Calculated properties

Fe3Sn (Fm-3m) was studied in GGA-PBE (remark: doubtful: it includes the strain energy of another functional's geometry), where its enthalpy of formation equals 0.2 eV atom⁻¹. Within GGA-PBE, PtCu (P3m1) is found to have an enthalpy of formation of -0.1 eV atom⁻¹. Within GGA-PBE, MgLaAlO4 (I4mm) (remark: doubtful: it includes the strain energy of another functional's geometry) is found to have an enthalpy of formation of -2.3 eV atom⁻¹. K2Sr8Si3S5 (Fmm2) was studied in GGA-PBE, where its enthalpy of formation equals -1.0 eV atom⁻¹. Within GGA-PBE, DyLaNi8B2 (P6/mmm) is found to have an enthalpy of formation of -0.5 eV atom⁻¹. DyFe3Zn2 (P6/mmm) was studied in GGA-PBE, where its enthalpy of formation equals -0.1 eV atom⁻¹. V2WMo2C5 (R-3m) was studied in MACE-MPA-0 (machine-learned potential), where its enthalpy of formation equals -0.1 eV atom⁻¹. Ba3CoCrO6 (R-3c) was studied in PBE+U, where its enthalpy of formation equals -2.5 eV atom⁻¹. Nb3W3Co6Cu (Cm) was studied in GGA-PBEsol, where its enthalpy of formation equals -0.1 eV atom⁻¹. KLiTaNbO6 (R3) was studied in RPBE (remark: doubtful: it includes the strain energy of another functional's geometry), where its enthalpy of formation equals -2.4 eV atom⁻¹. Nb3CrC2 (Cm) was studied in PET-OMat-S (machine-learned potential), where its enthalpy of formation equals -0.3 eV atom⁻¹. In3Ga2AlP6 (Cm) was studied in r²SCAN, where its enthalpy of formation equals -0.4 eV atom⁻¹.